First-principles data

Crystal & Symmetry & System & Functional & Remark & Result \\
\hline
Mo5RuAgAl & Pmm2 & Sn substituting for Al, 1 in 4 & DFT-r2SCAN & - & substitutional energy 1.30 eV \\
Sb2OSSe & C2/m & - & rVV10 & without LO-TO splitting & highest Γ-point phonon frequency 557 1/cm \\